Q: What does rigid-ion Morse (force field) give for BaSr5TiO8 (P1) (close pair)?
A: The pair interaction energy (negative = attractive) is -0.089 eV.

Q: What does LDA give for La3Y6In9Bi2Te16 (P1) (middle pair) (remark: doubtful: it includes the strain energy of another functional's geometry)?
A: The pair interaction energy (negative = attractive) is 0.241 eV.